Fe₃Pd₂Pt₂Ni (I4mm, No. 107), 1/1 SL
functional: r²SCAN
average volume per atom: 13.6 Å³ per atom